Computed values

## Hf3Ti3C4 [P3m1]
r2SCAN results
formation enthalpy: -0.85 eV/atom

## PdAu3In [P3m1]
SCAN results
remark: doubtful: it includes the strain energy of another functional's geometry
formation enthalpy: -0.15 eV/atom

## ordered Zr0.5Ti0.5N [P4/mmm]
RPBE results
formation enthalpy: -1.71 eV/atom

## In2GaP3 [P3m1]
PBE results
formation enthalpy: -0.26 eV/atom